We ran ωB97M-V//PBE0-D3(BJ) on the gas-phase reaction SbBr3 + H2O → SbBr2(OH) + HBr (remark: not checked against measurements; the saddle lies below the separated products; the barrier from the reactants' complex may be much higher) and found that its enthalpy of activation at 298 K (one step, relative to separated reactants) is 47.8 kJ/mol, its single-step Gibbs energy of the transition state relative to separated reactants at 298 K and 1 bar is 89 kJ/mol, its single-step Gibbs energy of the transition state relative to separated reactants at 500 K and 1 bar is 119 kJ/mol and its single-step Gibbs energy of the transition state relative to separated reactants at 700 K and 1 bar is 148 kJ/mol.
When the gas-phase reaction Ti(vinyl)(OMe)3 → TiH(OMe)3 + C2H2 is calculated with ωB97M(2)//PBE0-D3(BJ) (remark: not checked against measurements), the ΔH‡_298K for a single step is 200.3 kJ/mol.
We ran PBE0-D3(BJ)//ωB97X-D3(BJ) on the gas-phase reaction Ru(EtCp)(dmpd) + Si(OH)4 → Ru(OSi(OH)3)(dmpd) + EtCpH (second reactant: a molecular model of a silanol, in a model with no Si-H; surface modeled: silica; EtCpH: 1-ethylcyclopentadiene, dmpd: 2,4-dimethylpentadienyl) (remark: not checked against measurements; the saddle lies below the separated products; part of the path wasn't followed, so the barrier may be higher) and found that its enthalpy of activation at 298 K (singlet pathway, from separated reactants) is 137.1 kJ/mol.
We ran PBE0-D3(BJ)//ωB97X-D3(BJ) on the ligand-exchange pathway from WCl₆ + AlH(CH₃)₂ to WHCl₅ + Al(CH₃)₂Cl in the gas phase (remark: not checked against measurements) and found that its enthalpy of activation at 298 K (singlet pathway, from separated reactants) is 11.2 kJ/mol.
When the gas-phase reaction Ir(C5Me5)(chd) + NH3 → Ir(NH2)(chd) + C5Me5H (chd: 1,3-cyclohexadiene) is calculated with PBE0-D3(BJ) (remark: not checked against measurements; the saddle lies below the separated products; the barrier from the reactants' complex may be much higher), the enthalpy of activation at 298 K (one step, relative to separated reactants) is 167.3 kJ/mol and the entropic term ΔS‡ of the one-step barrier at 298 K and 1 bar, measured from separated reactants is -160 J/(mol K).
When the gas-phase reaction InCl2(NMe2) → InHCl2 + MeN=CH2 is calculated with CCSD(T)//PBE0-D3(BJ) (remark: not checked against measurements), the ΔH‡_298K for a single step is 163.9 kJ/mol.
When the protonolysis reaction TiF₄ + CH₃CH(CH₃)OH → Ti(CH₃CH(CH₃)O)F₃ + HF in the gas phase is calculated with PW6B95-D3(BJ)//ωB97X-D3(BJ) (remark: the same calculation in ωB97M-V missed its lab check on activation energies), the enthalpy of activation at 298 K (singlet pathway, from separated reactants) is 14.5 kJ/mol.
We ran PBE0-D3(BJ) on the gas-phase reaction Sn(tBu)(NMe2)3 → SnH(tBu)(NMe2)2 + MeN=CH2 (remark: not checked against measurements) and found that its ΔH‡_298K for a single step is 225.1 kJ/mol and its ΔS^‡ for one step at 298 K, 1 bar is -10 J/(mol K).
We ran CCSD(T)//PBE0-D3(BJ) on the gas-phase reaction Ge(Me-amd)2 + H2O → Ge(OH)(Me-amd) + HMe-amd (Me-amd: N,N'-dimethylacetamidinato) (remark: not checked against measurements; the barrier from the reactants' complex may be much higher) and found that its enthalpy of activation at 298 K (one step, relative to separated reactants) is 35.9 kJ/mol.
We ran CCSD(T)//ωB97X-D3(BJ) on the gas-phase protolysis Zn(C2H5)2 + CH3OH → Zn(C2H5)(CH3O) + C2H6 (remark: the same calculation in ωB97M-V missed its lab check on activation energies; its basis overbinds saddles with such heavy atoms, so the barrier is probably too low) and found that its enthalpy of activation at 298 K (singlet pathway, from separated reactants) is 57.4 kJ/mol.
When the gas-phase reaction B(OiPr)3 + H2O → B(OH)(OiPr)2 + iPrOH is calculated with r2SCAN-D4//PBE0-D3(BJ) (remark: not checked against measurements; the barrier from the reactants' complex may be much higher), the enthalpy of activation at 298 K (one step, relative to separated reactants) is 80.8 kJ/mol.
We ran PBE0-D3(BJ) on the gas-phase reaction BiH2(OtBu) → BiH + tBuOH (remark: not checked against measurements; the products need a change of spin) and found that its ΔH‡_298K for a single step is 140.9 kJ/mol and its ΔS^‡ for one step at 298 K, 1 bar is -1 J/(mol K).
When the gas-phase ligand exchange Zn(CH3)2 + SiH2Cl2 → Zn(CH3)Cl + SiH2ClCH3 is calculated with CCSD(T)//ωB97X-D3(BJ) (remark: not checked against measurements; its basis overbinds saddles with such heavy atoms, so the barrier is probably too low), the enthalpy of activation at 298 K (singlet pathway, from separated reactants) is 91.7 kJ/mol.
We ran ωB97M(2)//PBE0-D3(BJ) on the gas-phase reaction CoBr2 + SiH4 → CoHBr + SiH3Br (remark: not checked against measurements; the saddle lies below the separated products; oxidative addition wasn't searched) and found that its enthalpy of activation at 298 K (one step, relative to separated reactants) is 83.3 kJ/mol.
When the gas-phase silylation ZnCl2 + SiH2Cl2 → Zn(SiHCl2)Cl + HCl is calculated with CCSD(T)//ωB97X-D3(BJ) (remark: not checked against measurements; its basis overbinds saddles with such heavy atoms, so the barrier is probably too low), the enthalpy of activation at 298 K (singlet pathway, from separated reactants) is 171.8 kJ/mol.
When the gas-phase reaction MoOCl4 + Si(NH2)(OSiH3)3 → MoO(NHSi(OSiH3)3)Cl3 + HCl (second reactant: a molecular model of an amino group on oxide; surface modeled: silicon oxynitride) is calculated with ωB97M-V//ωB97X-D3(BJ) (remark: not checked against measurements), the enthalpy of activation at 298 K (singlet pathway, from separated reactants) is 15.7 kJ/mol.
We ran PW6B95-D3(BJ)//ωB97X-D3(BJ) on the ligand-exchange pathway from SiH(CH₃)₃ + SiH₂Cl₂ to SiHCl(CH₃)₂ + SiH₂ClCH₃ in the gas phase (remark: not checked against measurements) and found that its enthalpy of activation at 298 K (singlet pathway, from separated reactants) is 210.0 kJ/mol.
We ran r2SCAN-D4//ωB97X-D3(BJ) on the gas-phase addition RuO4 + NH3 → RuO2(NH2O)(OH) (remark: not checked against measurements; part of the path wasn't followed, so the barrier may be higher) and found that its enthalpy of activation at 298 K (singlet pathway, from separated reactants) is 82.0 kJ/mol.
When the gas-phase reaction Sb(NEt2)3 + NH3 → Sb(NH2)(NEt2)2 + HNEt2 is calculated with ωB97M-V//PBE0-D3(BJ) (remark: not checked against measurements; the barrier from the reactants' complex may be much higher), the enthalpy of activation at 298 K (one step, relative to separated reactants) is 77.6 kJ/mol, the single-step Gibbs energy of the transition state relative to separated reactants at 298 K and 1 bar is 128 kJ/mol, the single-step Gibbs energy of the transition state relative to separated reactants at 500 K and 1 bar is 161 kJ/mol and the single-step Gibbs energy of the transition state relative to separated reactants at 700 K and 1 bar is 193 kJ/mol.
When the gas-phase abstraction Ir(MeCp)(cod) + CH3 → Ir(cyclo[C(CH2)CHCHCHCH])(cod) + CH4 (cod: 1,5-cyclooctadiene) is calculated with r2SCAN-D4//ωB97X-D3(BJ) (remark: the same calculation in ωB97M-V missed its lab check on activation energies), the activation enthalpy at 298 K relative to the separated reactants on the doublet surface is 26.5 kJ/mol.
When the gas-phase reaction Si(OMe)3(OiPr) → SiH(OMe)3 + Me2CO is calculated with r2SCAN-D4//PBE0-D3(BJ) (remark: not checked against measurements), the ΔH‡_298K for a single step is 270.3 kJ/mol.
We ran PW6B95-D3(BJ)//ωB97X-D3(BJ) (ωB97X-V for some structures) on WOF₄ + SiH₄ → WO(SiH₃)F₃ + HF (silylation, gas phase) (remark: not checked against measurements) and found that its enthalpy of activation at 298 K (singlet pathway, from separated reactants) is 186.8 kJ/mol.
When the gas-phase reaction AlH3(NMe3) + H2O → AlH2(OH)(NMe3) + H2 is calculated with ωB97M-V//PBE0-D3(BJ) (remark: not checked against measurements; the barrier from the reactants' complex may be much higher), the enthalpy of activation at 298 K (one step, relative to separated reactants) is 29.6 kJ/mol, the single-step Gibbs energy of the transition state relative to separated reactants at 298 K and 1 bar is 72 kJ/mol, the single-step Gibbs energy of the transition state relative to separated reactants at 500 K and 1 bar is 101 kJ/mol and the single-step Gibbs energy of the transition state relative to separated reactants at 700 K and 1 bar is 129 kJ/mol.
We ran CCSD(T)//ωB97X-D3(BJ) on the abstraction reaction SiH₃N(CH₃)₂ + OH → SiH₂N(CH₃)₂ + H₂O in the gas phase (remark: the same calculation in ωB97M-V missed its lab check on activation energies) and found that its activation enthalpy at 298 K relative to the separated reactants on the doublet surface is -1.5 kJ/mol.
We ran ωB97M-V//PBE0-D3(BJ) on the gas-phase reaction SbH2(iBu) → SbH + isobutane (remark: not checked against measurements; the products need a change of spin) and found that its ΔH‡_298K for a single step is 178.4 kJ/mol, its activation Gibbs energy ΔG‡ at 298 K and 1 bar for a single step is 178 kJ/mol, its activation Gibbs energy ΔG‡ at 500 K and 1 bar for a single step is 179 kJ/mol and its activation Gibbs energy ΔG‡ at 700 K and 1 bar for a single step is 179 kJ/mol.
When the gas-phase reaction AlH3 → AlH + H2 is calculated with ωB97M-V//PBE0-D3(BJ) (remark: this method missed its lab check on main-group barriers), the activation enthalpy ΔH‡ at 298 K, one step is 269.9 kJ/mol.
We ran CCSD(T)//ωB97M-V on the gas-phase reaction ZnCl2 + H2O → ZnCl(OH) + HCl (remark: not checked against measurements; the saddle lies below the separated products; the barrier from the reactants' complex may be much higher) and found that its enthalpy of activation at 298 K (one step, relative to separated reactants) is 50.5 kJ/mol.
We ran PBE0-D3(BJ) on the gas-phase reaction AlMe2(OiPr) + NH3 → AlMe2(NH2) + iPrOH (remark: not checked against measurements; the saddle lies below the separated products; the reactants first form a complex; the barrier from the reactants' complex may be much higher) and found that its enthalpy of activation at 298 K (one step, relative to separated reactants) is -35.6 kJ/mol and its entropic term ΔS‡ of the one-step barrier at 298 K and 1 bar, measured from separated reactants is -166 J/(mol K).
When the gas-phase reaction CoHBr → Co + HBr is calculated with ωB97M(2)//PBE0-D3(BJ) (remark: not checked against measurements), the ΔH‡_298K for a single step is 232.2 kJ/mol.
We ran ωB97M(2)//PBE0-D3(BJ) on the gas-phase reaction NbBr5 + H2O → NbBr4(OH) + HBr (remark: not checked against measurements; the barrier from the reactants' complex may be much higher) and found that its enthalpy of activation at 298 K (one step, relative to separated reactants) is 21.9 kJ/mol.
We ran ωB97M-V//ωB97X-D3(BJ) on the homogeneous gas reaction in which PtCl₂(CO)₂ oxidatively adds HCl to afford PtHCl₃(CO)₂ (remark: this method missed its lab check on activation energies) and found that its enthalpy of activation at 298 K (singlet pathway, from separated reactants) is 200.7 kJ/mol.
When the ligand-exchange pathway from MoOCl₃ + SiH₂I₂ to MoOCl₂I + SiH₂ClI in the gas phase is calculated with ωB97M-V//ωB97X-D3(BJ) (remark: not checked against measurements), the activation enthalpy at 298 K relative to the separated reactants on the doublet surface is 23.7 kJ/mol.